According to r2SCAN, Cd5S2Se3 [I4/mmm] (-1.2% uniaxial strain along [001]) has a strain-induced change in total energy of 1.152 meV/atom and a longitudinal stress in uniaxial tension (+) or compression (−) of -1.291 GPa.

According to SevenNet-0 (machine-learned potential), Mg7Zn [P-6m2] (+1% uniaxial strain along [1-100], other dimensions held) has a strain-induced change in total energy of 0.329 meV/atom and a longitudinal stress in uniaxial tension (+) or compression (−) of 0.482 GPa.

At the PBEsol level, Cd2Zn3S2Te3 [R3m] (-2% biaxial strain in the (0001) plane) shows a strain-induced change in total energy of 6.935 meV/atom and a mean biaxial stress (tension positive) of -1.976 GPa.

At the PBEsol level, Hg3Zn4Te7 [R3m] (-1.5% biaxial strain in the (0001) plane) shows a strain-induced change in total energy of 3.853 meV/atom and a mean biaxial stress (tension positive) of -1.305 GPa.